Formula & System & Functional & Remark & Result \\
\hline
non-crystalline Si₃N₄ with 4.3 surface NH₂ and 4.3 surface NH per square nanometer & reaction [C2H3O2]* + RuCpEt(CO)2 → [C2H3O2]Ru(C5H5)Et(CO)* + CO (RuCpEt(CO)2 = dicarbonyl(cyclopentadienyl)(ethyl)ruthenium) at a full inhibitor layer of acetic acid (bound by AcOH + NH2* → C2H3O2* + NH3; 4.3 per nm²), less one molecule per cell,, lateral cell area: 1.16 nm² & rev-vdW-DF2//r2SCAN+rVV10 & not checked against measurements; its edge-sharing tetrahedra may be unusually reactive; one patch of a glass that a learned potential made; the slab has a lower form & energy change of reaction from isolated reactants to adsorbed products 1.17 eV; reaction energy from the separated reactants to the separated products 1.40 eV \\
a 5-layer stack of WSe2 in AbA CaC BcB CaC AcA stacking & sites lettered from the bottom, anions in capitals & r2SCAN+rVV10 & not checked against measurements & conduction band minimum at 0.53 of the way along Γ–K relative to the top vacuum level -3.834 eV; CBM weight on layer 1 from the bottom 5 %; CBM weight on layer 2 from the bottom 19 %; CBM weight on layer 3 from the bottom 38 %; CBM weight on layer 4 from the bottom 27 %; CBM weight on layer 5 from the bottom 11 % \\